First-principles data

CoInSn in F-43m was studied in LDA, where its density of states within about 0.2 eV of the Fermi level equals 0.702 states/eV per atom and its mean Fermi velocity equals 5.895 10⁵ m/s.